DFT results

Compound, Space group, Case, Method, Theoretical largest gap near E_F [eV], Theoretical energy separation between the highest filled and lowest empty states [eV]
Ge3SSeTe, P3m1, "copper atom occupying a germanium lattice site (next to 3 S), 1 of 12 replaced", r2SCAN meta-GGA, 0.300, 0.000